Computed values

formula & space group & system & method & remark & result \\
\hline
CuNi & P-6m2 & 2.5 GPa & LDA (VWN) & doubtful & net magnetic moment μ 0.0 μB per atom \\
CdTeMoO6 & - & nanosheet, uniaxial strain ε_yy = -1.5%, y in-plane and ⊥ shortest lattice vector & r2SCAN & - & mean nearest-neighbour (NN) spacing 1.863 Å; vertical distance between the top and bottom atoms 7.852 Å; minimum first-shell coordination distance d_min of O 1.709 Å; maximum first-shell bond length around oxygen 1.888 Å; lateral strain ε_lat (in-plane) 1.243 % \\